First-principles data

r2SCAN+rVV10 and r2SCAN run on nitrous anhydride [P212121, No. 19] finished: largest longitudinal e = 0.05 C/m², size of hydrostatic d = 0.0 pC/N, largest thickness coupling k2 = 0.3 %, largest clamped film e31f = 0.20 C/m², largest harvesting figure = 0.8 GPa
r2SCAN+U and HSE06 run on Ni2Mo3O8 [P63mc] finished: largest longitudinal e = 0.54 C/m², largest longitudinal d = 7.4 pC/N, largest shear d = 18.7 pC/N, size of hydrostatic d = 1.0 pC/N, largest longitudinal g = 70.5 mV m/N, largest thickness coupling k2 = 1.2 %
DFT-r2SCAN run on Hf-Pd-Bi compound Hf3Pd4Bi4 [I-42m, No. 121] finished: largest longitudinal e = 0.11 C/m², largest longitudinal d = 1.2 pC/N, largest shear d = 2.3 pC/N, size of hydrostatic d = 0.0 pC/N, largest longitudinal g = 5.6 mV m/N, largest thickness coupling k2 = 0.0 %
DFT-r2SCAN run on Mg3Si9B36C [R3m, No. 160] finished: largest longitudinal e = 1.05 C/m², largest longitudinal d = 3.1 pC/N, largest shear d = 2.7 pC/N, size of hydrostatic d = 2.6 pC/N, largest longitudinal g = 14.2 mV m/N, largest thickness coupling k2 = 1.5 %
r2SCAN+rVV10 and r2SCAN run on Cd3BeSe4 [P-43m] finished: largest longitudinal e = 0.18 C/m², largest longitudinal d = 3.3 pC/N, largest shear d = 5.7 pC/N, size of hydrostatic d = 0.0 pC/N, largest longitudinal g = 38.6 mV m/N, largest thickness coupling k2 = 0.4 %
DFT-r2SCAN run on gallium(III) nitride finished: largest longitudinal e = 0.75 C/m², largest longitudinal d = 2.5 pC/N, largest shear d = 3.6 pC/N, size of hydrostatic d = 0.1 pC/N, largest longitudinal g = 25.9 mV m/N, largest thickness coupling k2 = 1.5 %
r2SCAN+rVV10 and r2SCAN run on BaSrMgAs2 (barium strontium magnesium arsenide) [Cmc21, No. 36] finished: largest longitudinal e = 0.39 C/m², largest longitudinal d = 10.5 pC/N, largest shear d = 21.3 pC/N, size of hydrostatic d = 1.9 pC/N, largest longitudinal g = 75.5 mV m/N, largest thickness coupling k2 = 1.9 %
DFT-r2SCAN run on aluminium phosphate [P21, No. 4] finished: largest longitudinal e = 0.13 C/m², largest longitudinal d = 2.6 pC/N, largest shear d = 6.9 pC/N, size of hydrostatic d = 1.0 pC/N, largest longitudinal g = 74.8 mV m/N, largest thickness coupling k2 = 1.0 %
DFT-r2SCAN run on copper thiocyanate [P63mc, No. 186] finished: largest longitudinal e = 0.06 C/m², largest longitudinal d = 1.0 pC/N, largest shear d = 2.9 pC/N, size of hydrostatic d = 0.9 pC/N, largest longitudinal g = 20.6 mV m/N, largest thickness coupling k2 = 0.0 %
r2SCAN+rVV10 and r2SCAN run on SnGe3Se4 [Pm] finished: largest longitudinal e = 0.39 C/m², largest longitudinal d = 13.7 pC/N, largest shear d = 16.2 pC/N, size of hydrostatic d = 11.8 pC/N, largest longitudinal g = 71.7 mV m/N, largest thickness coupling k2 = 2.0 %
r2SCAN+rVV10 and r2SCAN run on BaAg2SiSe2S2 [C2, No. 5] finished: largest longitudinal e = 0.29 C/m², largest longitudinal d = 7.7 pC/N, largest shear d = 16.9 pC/N, size of hydrostatic d = 3.6 pC/N, largest longitudinal g = 70.6 mV m/N, largest thickness coupling k2 = 1.3 %
r2SCAN+rVV10 and r2SCAN run on Tl3NbS4 (thallium niobium sulfide) [I-43m, No. 217] finished: largest longitudinal e = 0.58 C/m², size of hydrostatic d = 0.0 pC/N, largest thickness coupling k2 = 6.5 %
r2SCAN+rVV10 and r2SCAN run on cesium tetrabromothallate(III) [P212121, No. 19] finished: largest longitudinal e = 0.01 C/m², largest longitudinal d = 0.5 pC/N, largest shear d = 3.9 pC/N, size of hydrostatic d = 0.0 pC/N, largest longitudinal g = 7.3 mV m/N, largest thickness coupling k2 = 0.0 %
DFT-r2SCAN run on ZnAlPS [R3m, No. 160] finished: largest longitudinal e = 0.22 C/m², largest longitudinal d = 1.3 pC/N, largest shear d = 1.0 pC/N, size of hydrostatic d = 1.4 pC/N, largest longitudinal g = 16.4 mV m/N, largest thickness coupling k2 = 0.4 %
DFT-r2SCAN run on Be4Si2O7(OH)2 [Cmc21] finished: largest longitudinal e = 0.64 C/m², largest longitudinal d = 2.5 pC/N, largest shear d = 1.5 pC/N, size of hydrostatic d = 5.1 pC/N, largest longitudinal g = 50.2 mV m/N, largest thickness coupling k2 = 3.5 %
DFT-r2SCAN run on calcium monophosphide [P-6m2, No. 187] finished: largest longitudinal e = 0.27 C/m², largest longitudinal d = 4.1 pC/N, largest shear d = 8.3 pC/N, size of hydrostatic d = 0.0 pC/N, largest longitudinal g = 45.0 mV m/N, largest thickness coupling k2 = 0.7 %
DFT-r2SCAN run on MgIn2GeO6 [R3, No. 146] finished: largest longitudinal e = 1.72 C/m², largest longitudinal d = 7.3 pC/N, largest shear d = 6.1 pC/N, size of hydrostatic d = 7.3 pC/N, largest longitudinal g = 53.3 mV m/N, largest thickness coupling k2 = 9.2 %
r2SCAN+rVV10 and r2SCAN run on ordered Sn0.5Ge0.5Se [Pmc21, No. 26] finished: largest longitudinal e = 0.85 C/m², largest longitudinal d = 14.3 pC/N, largest shear d = 9.7 pC/N, size of hydrostatic d = 19.1 pC/N, largest longitudinal g = 52.4 mV m/N, largest thickness coupling k2 = 4.8 %
r2SCAN+U and HSE06 run on Mn2ZrF8 (manganese zirconium fluoride) [I-4, No. 82] finished: largest longitudinal e = 0.24 C/m², largest longitudinal d = 1.9 pC/N, largest shear d = 14.5 pC/N, size of hydrostatic d = 0.0 pC/N, largest longitudinal g = 17.0 mV m/N, largest thickness coupling k2 = 0.4 %
r2SCAN+U and HSE06 run on Mg2NbVO6 (magnesium niobium vanadium oxide) [R3, No. 146] finished: largest longitudinal e = 0.91 C/m², largest longitudinal d = 4.2 pC/N, largest shear d = 8.0 pC/N, size of hydrostatic d = 1.7 pC/N, largest longitudinal g = 19.3 mV m/N, largest thickness coupling k2 = 1.4 %
DFT-r2SCAN run on ZnS [P3m1] finished: largest longitudinal e = 0.16 C/m², largest longitudinal d = 1.6 pC/N, largest shear d = 2.8 pC/N, size of hydrostatic d = 0.2 pC/N, largest longitudinal g = 21.3 mV m/N, largest thickness coupling k2 = 0.2 %
r2SCAN+rVV10 and r2SCAN run on SnSb2Se5 [P1] finished: largest longitudinal e = 0.42 C/m², largest longitudinal d = 26.8 pC/N, size of hydrostatic d = 20.0 pC/N, largest longitudinal g = 314 mV m/N, largest thickness coupling k2 = 6.8 %, largest shear thickness coupling k2 = 9.8 %
DFT-r2SCAN run on tetragonal PTO finished: largest longitudinal e = 3.67 C/m², largest longitudinal d = 105 pC/N, largest shear d = 86.3 pC/N, size of hydrostatic d = 72.1 pC/N, largest longitudinal g = 283 mV m/N, largest thickness coupling k2 = 50.2 %
DFT-r2SCAN run on ordered ZnSe0.5S0.5 [P-4m2, No. 115] finished: largest longitudinal e = 0.07 C/m², largest longitudinal d = 0.7 pC/N, largest shear d = 1.3 pC/N, size of hydrostatic d = 0.0 pC/N, largest longitudinal g = 9.4 mV m/N, largest thickness coupling k2 = 0.0 %